{"formula": "TiVPtS₆", "sg": "Cm, monoclinic", "case": "under biaxial strain of -1% in the (010) plane", "xc": "LDA", "magnetization M [μB/atom]": 0.11}
{"formula": "CaClI", "sg": "C2/m", "xc": "vdW-DF2", "calculated min. direct gap [eV]": 3.948}
{"formula": "Nb₂PtPd₃", "sg": "Pmm2, orthorhombic", "case": "under biaxial strain of -0.75% in the (100) plane", "xc": "r2SCAN", "cell volume per atom [Å3/atom]": 15.5}
{"formula": "Co₄AgCu", "sg": "Amm2, orthorhombic", "xc": "PET-OMat-S (machine-learned potential)", "G_VRH [GPa]": 53.60, "VRH Young's modulus [GPa]": 144.3, "VRH Poisson's ratio": 0.346, "longitudinal wave velocity of the polycrystalline aggregate [km/s]": 4.964, "transverse elastic wave velocity in the polycrystal [km/s]": 2.410, "elastic Debye temperature θD [K]": 350.1}